DFT results

* α-cristobalite SiO₂(101) with single silanols (one OH per surface Si) at 4.9 per nm², reaction O-SiH(NMe2)2* + H → O-SiH(NMe2)* + HNMe2 (ligand's removal by a hydrogen atom; following O-H* + SiH(NMe2)3 → O-SiH(NMe2)2* + HNMe2; the grafted Si is bonded to one O of the surface), slab model with a 1.63 nm² lateral cell: RPBE//r2SCAN+rVV10 (remark: not checked against measurements; the saddle covers only part of the step) activation barrier (from the adsorbed state) 0.36 eV, transition-state energy (relative to the separated reactants) 0.46 eV, reverse barrier (from the adsorbed products) 0.06 eV, overall barrier (largest rise from any state to a later one, desorption included) 0.46 eV